First-principles data

r²SCAN+rVV10 run on Ac3Si3F2 (Cmcm, no. 63) finished: transport spin polarization (negative if minority spins dominate) = 16 %, RMS Fermi velocity vF,rms = 3.90 10⁵ m/s, ωp,min over all directions = 0.55 eV, ρ0λ = 41.0 10⁻¹⁶ Ω m², ρλ along the best axis = 20.9 10⁻¹⁶ Ω m², ρ0λ along the worst transport axis = 519.3 10⁻¹⁶ Ω m²